DFT results

| Crystal | Symmetry | System | Functional | Substitution energy [eV] |
|---|---|---|---|---|
| TiNiAg | I4mm | nickel-site aluminum, 1 of 9 replaced | DFT (r2SCAN) | 0.44 |